First-principles data

At the r2SCAN level, Ca<sub>2</sub>RhGe<sub>2</sub> (P4/mbm) shows a volume-normalized absorption cross section of a small nanosphere in water (400–700 nm) of 16 μm²/μm³ and a volume-normalized absorption cross section of a small nanosphere in water (700–1350 nm) of 4.1 μm²/μm³.

At the r2SCAN level, Cu<sub>6</sub>Al<sub>5</sub> (Cmmm) shows a volume-normalized absorption cross section of a small nanosphere in water (400–700 nm) of 9.7 μm²/μm³ and a volume-normalized absorption cross section of a small nanosphere in water (700–1350 nm) of 4.5 μm²/μm³.

According to r2SCAN, HfNiPt (P4/nmm) has a volume-normalized absorption cross section of a small nanosphere in water (400–700 nm) of 11 μm²/μm³ and a volume-normalized absorption cross section of a small nanosphere in water (700–1350 nm) of 3.7 μm²/μm³.

According to r2SCAN, LaNiRhAl<sub>2</sub> (P4/nmm) has a volume-normalized absorption cross section of a small nanosphere in water (400–700 nm) of 19 μm²/μm³ and a volume-normalized absorption cross section of a small nanosphere in water (700–1350 nm) of 5.4 μm²/μm³.

According to r2SCAN, Zn<sub>6</sub>Al (P4/nbm) has a volume-normalized absorption cross section of a small nanosphere in water (400–700 nm) of 3.2 μm²/μm³ and a volume-normalized absorption cross section of a small nanosphere in water (700–1350 nm) of 1.1 μm²/μm³.

At the r2SCAN level, PtSnSi (R-3m) shows a volume-normalized absorption cross section of a small nanosphere in water (400–700 nm) of 18 μm²/μm³ and a volume-normalized absorption cross section of a small nanosphere in water (700–1350 nm) of 2.8 μm²/μm³.

At the r2SCAN level, Mg<sub>8</sub>Ag<sub>2</sub>Sn (C2/m) shows a volume-normalized absorption cross section of a small nanosphere in water (400–700 nm) of 9.6 μm²/μm³ and a volume-normalized absorption cross section of a small nanosphere in water (700–1350 nm) of 2.3 μm²/μm³.

According to r2SCAN, YMgNi<sub>2</sub> (Amm2) has a volume-normalized absorption cross section of a small nanosphere in water (400–700 nm) of 17 μm²/μm³ and a volume-normalized absorption cross section of a small nanosphere in water (700–1350 nm) of 5.1 μm²/μm³.

At the r2SCAN level, MnSn<sub>2</sub> (I4/mcm) shows a volume-normalized absorption cross section of a small nanosphere in water (400–700 nm) of 11 μm²/μm³ and a volume-normalized absorption cross section of a small nanosphere in water (700–1350 nm) of 2.9 μm²/μm³.

According to r2SCAN, Ni9SnSi2 (P4/mmm) has a volume-normalized absorption cross section of a small nanosphere in water (400–700 nm) of 19 μm²/μm³ and a volume-normalized absorption cross section of a small nanosphere in water (700–1350 nm) of 2.5 μm²/μm³.

According to r2SCAN, Ba4Pd3Si (Pmm2) has a volume-normalized absorption cross section of a small nanosphere in water (400–700 nm) of 18 μm²/μm³ and a volume-normalized absorption cross section of a small nanosphere in water (700–1350 nm) of 7.2 μm²/μm³.

According to r2SCAN, WMo (P21/m) has a volume-normalized absorption cross section of a small nanosphere in water (400–700 nm) of 9.6 μm²/μm³ and a volume-normalized absorption cross section of a small nanosphere in water (700–1350 nm) of 5.0 μm²/μm³.